First-principles data

Formula, Symmetry, Case, Functional, Remark, Result
Al5Mo, R-3c, interstitial O next to a vacancy of Mo, r2SCAN, not checked against measurements, "formation energy above that of the most favorable O site, at the Al-rich extreme where the formation energy of a native defect falls to zero 0.12 eV; formation energy above that of the most favorable O site, at the Mo-rich extreme where the formation energy of a native defect falls to zero 2.85 eV; formation energy relative to the most stable O site, at the midpoint of the chemical potential range 1.48 eV"
Pt2Al3, P-3m1, "interstitial O, having pushed one Pt off its site", r2SCAN, not checked against measurements; a lower pair with a displaced host atom isn't counted, "formation energy above that of the most favorable O site, at the Pt-rich extreme where the formation energy of a native defect falls to zero 0.00 eV; formation energy above that of the most favorable O site, at the Al-rich extreme where the formation energy of a native defect falls to zero 1.98 eV; formation energy relative to the most stable O site, at the midpoint of the chemical potential range 0.68 eV"
LuSi, Cmcm, complex formed by a Lu vacancy and an interstitial O atom, PBEsol, not checked against measurements; probably only metastable against splitting into two defects, "formation energy above that of the most favorable O site, at the Lu-rich extreme where the formation energy of a native defect falls to zero 5.73 eV; formation energy above that of the most favorable O site, at the Si-rich extreme where the formation energy of a native defect falls to zero 1.25 eV; formation energy relative to the most stable O site, at the midpoint of the chemical potential range 3.02 eV"
Al₂Lu, Fd3̄m, complex formed by a Lu vacancy and an interstitial O atom, PBEsol, not checked against measurements, "formation energy above that of the most favorable O site, at the Al-rich extreme where the formation energy of a native defect falls to zero 0.73 eV; formation energy above that of the most favorable O site, at the Lu-rich extreme where the formation energy of a native defect falls to zero 2.77 eV; formation energy relative to the most stable O site, at the midpoint of the chemical potential range 1.75 eV"